DFT results

free-standing (-111) slab of monoclinic (P21/c) ZrO2 with 6 cation layers, 2×1 cell, bare, doped with 2 Y for Zr and 1 O vacancy per 89 Å² cell, dopants in the outermost cation layer by LDA on r2SCAN+rVV10 geometries (remark: the same calculation in r2SCAN+rVV10 missed its lab check) => energy change on moving Y from the middle of the film to this layer (negative if favorable) -1.104 eV per Y
free-standing (-111) slab of monoclinic (P21/c) Hf0.5Zr0.5O2 with 6 cation layers, Hf and Zr in alternate planes, with 2 H2O taken up on each face, doped with 2 Y for Hf and 1 O vacancy per 44 Å² cell, dopants in the second cation layer at the face with the higher vacuum level before doping by r2SCAN+rVV10 (remark: this method missed its lab check) => energy change on moving Y from the middle of the film to this layer (negative if favorable) -0.193 eV per Y
free-standing (-111) slab of monoclinic (P21/c) HfO2 with 6 cation layers, with 2 H2O taken up on each face, doped with 2 Y for Hf and 1 O vacancy per 44 Å² cell, dopants in the second cation layer by LDA on r2SCAN+rVV10 geometries (remark: the same calculation in r2SCAN+rVV10 missed its lab check) => energy change on moving Y from the middle of the film to this layer (negative if favorable) -0.206 eV per Y
freestanding (0001)-oriented film of wurtzite GaN (P63mc, 7 cation layers thick), 2×2 cell, with 3 × (OH⁻ added on the positive face and H⁺ added on the negative face), doped with 1 Y for Ga per 35 Å² cell, dopants in the outermost cation layer at the polarization's negative face by r2SCAN+rVV10 (remark: this method missed its lab check) => energy change on moving Y from the middle of the film to this layer (negative if favorable) -0.045 eV per Y